Simulation summary

## ordered Ga₀.₅Al₀.₅P in P3m1, +1.6% uniaxial strain along [0001]
revPBE results
min. optical phonon freq. at Γ (imag. as negative): 94.71 cm^-1

## Sn3MgO4 in Amm2, +1.6% biaxial strain in the (001) plane, other dimensions held
PBE+D3(BJ) results
min. optical phonon freq. at Γ (imag. as negative): 74.91 cm^-1
ε_∞ (isotropic average): 6.221

## hcp Rh
GGA-PBE results
min. optical phonon freq. at Γ (imag. as negative): 148.2 cm^-1

## Ni₄In₇Sb in R3m
SevenNet-0 (machine-learned potential) results
min. optical phonon freq. at Γ (imag. as negative): 35.43 cm^-1

## NbP in I4₁md, -3% biaxial strain in the (001) plane
revPBE results
min. optical phonon freq. at Γ (imag. as negative): 179.9 cm^-1

## HfS₂ in P3̄m1, on the lattice of HfSe2
r2SCAN+D3(BJ) results
min. optical phonon freq. at Γ (imag. as negative): 142.7 cm^-1

## LaLiH₂F₂ in R3m
SevenNet-l3i5+D3(BJ) (machine-learned potential) results
min. optical phonon freq. at Γ (imag. as negative): -92.71 cm^-1

## WOSe in P6̄m2, -3% uniaxial strain along [0001]
rev-vdW-DF2 results
min. optical phonon freq. at Γ (imag. as negative): 21.38 cm^-1